Computed values

crystal; case; theory; remark; core-level O 1s binding-energy shift (relative to its element's mean in the defect-free film) [eV]
amorphous In-Ga-Zn-O (In:Ga:Zn = 2:3:1); "O atom (neighbours Ga at 1.91 Å (which has 4 O), Ga at 2.12 Å (4 O), In at 2.15 Å (5 O), In at 2.57 Å (6 O); 2.4 Å from the defect) at an O vacancy (charge 0; the missing O was bonded to 2 In and 2 Ga; nearest metals In at 1.9 Å, Ga at 1.9 Å, Ga at 2.4 Å, In at 2.4 Å and In at 3.6 Å)"; r2SCAN ΔSCF; "not checked against measurements; a learned potential made the glass"; 0.22